Calculated properties

hexagonal Ag2RhHfO5 (space group P63mc, No. 186)
functional: DFT-r2SCAN
calculated energy band gap: 0.0 eV

trigonal Cr5HfNb6Se18 (space group P-31m, No. 162)
functional: DFT-r2SCAN
bulk modulus K: 67 GPa

hexagonal HfNbMn3Al (space group P63mc, No. 186)
functional: DFT-r2SCAN
largest atom-resolved magnetic moment: 3.01 Bohr magnetons
Js: 0.00 T
absolute DOS spin polarization at EF: 0.00 %
FM stabilisation energy against the most favourable competing order: -143 meV per magnetic atom

tetragonal Ta4Mn5CoAl2 (space group P-4m2, No. 115)
functional: r2SCAN with spin-orbit coupling in second variation
r2SCAN orbital moment on the atom with the largest magnetic moment: -0.006 Bohr magnetons